DFT results

dimerized Si(100) slab (2×1 reconstruction, one terminal H per dimer atom), band of the bend of SiH bonded to three Si (2 modes per cell) at the reacting site before the step Si-H* + HfCl4 → Si-Cl* + HfHCl3, simulation cell of 1.2 nm²; r2SCAN+rVV10; harmonic band position averaged over modes with intensities as weights 619 cm^-1; harmonic wavenumber ν̃ of the deuterated analogue (D instead of H) 458 cm^-1
baddeleyite-type HfO2, yttrium–hydrogen defect pair (Y_Hf–H_i), charge 0, C1 symmetry, local vibrational mode: the highest of 2, mainly a stretch of O-H; RPBE at r2SCAN's lattice; harmonic vibrational frequency 3448 cm^-1
α-cristobalite SiO2(101) with 4.9 single silanols per nm², band of the O-H stretch of OH bonded to Hf (the 2nd highest in wavenumber of 3 such; one mode per cell) at the reacting site before the step Hf-O-H* + ZrCl4 → Hf-O-ZrCl3* + HCl (earlier: HfCl4 binds at O-H and loses Cl as HCl, then H2O replaces the grafted group's Cl with OH, releasing HCl (three times)), 1.6 nm² cell; r2SCAN+rVV10 (remark: such values missed their lab check in r2SCAN+rVV10); harmonic frequency 3852 cm^-1; band position with Morse anharmonic correction 3667 cm^-1; harmonic wavenumber ν̃ of the deuterated analogue (D instead of H) 2806 cm^-1
β-Si3N4(0001) with 6.0 NH2/nm² and 6.0 NH/nm², band of the N-H stretch of hydrogen-bonded NH bonded to two Si (the higher in wavenumber of 2 such; one mode per cell) at the reacting site after the step N-H* + SiH2I2 → N-SiH2I* + HI, simulation cell of 1.5 nm²; DFT-PBEsol (remark: such values missed their lab check in r2SCAN+rVV10; the product may have lower forms); harmonic frequency 3073 cm^-1